crystal; symmetry; system; theory; remark; surface energy [J/m2]
SnSi2CGe2(100) surface; Imm2; 7.7 Å thick layer; DFT-PBEsol; doubtful: it includes the strain energy of another functional's geometry; 1.2